Calculated properties

At the B3LYP-D4/C-PCM level, the first intermediate of Al–Sb bond scission in Al(OH)₂(H₂O)-SbH₂ (AlSb cluster model) by HCl in water (3 further explicit waters, etchant at 1 mol/L, its parts already together, a path on which the metal first binds the new group; at this point: with the bond whole and a new group other than water on the metal) shows an Al–Sb(leaving group) distance of 2.659 Å, a new Al–Cl bond length of 2.220 Å and a ∠(new ligand–central atom–leaving group) of 110 degrees.